According to DFT-PBEsol, the impurity-diffusion jump of one rhodium atom into a neighboring aluminum vacancy in Al (Fm-3m, cubic) (2.83 Å jump with fractional vector 0, 0.5, 0.5) (remark: not checked against measurements) has a forward hop barrier of 1.30 eV.
According to RPBE, the impurity-diffusion jump of one titanium atom into a neighboring silver vacancy in Ag (Fm-3m, cubic) (2.9 Å jump with fractional vector 0, 0.5, 0.5) (remark: not checked against measurements; not relaxed in its magnetic state) has a forward hop barrier of 0.56 eV.
At the DFT-PBEsol level, the migration of a lattice Au atom into a neighboring V_Au site in AlAu (P21/m, monoclinic) (3.43 Å jump with fractional vector 0, -1, 0, from the 2e Au site whose nearest neighbor is Al at 2.61 Å to an equivalent one, cell with β = 92°) (remark: not checked against measurements; may depend on the cell's size) shows a forward hop barrier of 1.46 eV.
At the DFT (r2SCAN) level, the jump of one host Os atom into a neighboring Os vacancy in OsAl (Pm-3m) (3 Å jump with fractional vector 1, 0, 0) (remark: not checked against measurements) shows a forward hop barrier of 2.82 eV.
At the DFT-PBEsol level, the jump of one solute Mn atom into a neighboring Ru vacancy in Ru (P63/mmc) (2.7 Å jump with fractional vector 1, 1, 0) (remark: not checked against measurements) shows a forward hop barrier of 1.54 eV.
According to DFT-PBEsol, the impurity-diffusion jump of one rhenium atom into a neighboring rhodium vacancy in Rh (Fm-3m, cubic) (2.69 Å jump with fractional vector 0, 0.5, 0.5) (remark: not checked against measurements; not relaxed in its magnetic state) has a forward hop barrier of 2.83 eV.
At the DFT-PBEsol level, the migration of a lattice Mo atom into a neighboring V_Mo site in Mo3Si (Pm-3n, cubic) (2.99 Å jump with fractional vector 0.5, 0.25, -0.25) (remark: not checked against measurements) shows a forward hop barrier of 3.20 eV.
According to DFT (r2SCAN), the impurity-diffusion jump of one zirconium atom into a neighboring tungsten vacancy in W (Im-3m, cubic) (2.74 Å jump with fractional vector 0.5, 0.5, 0.5) (remark: not checked against measurements) has a forward hop barrier of 1.08 eV.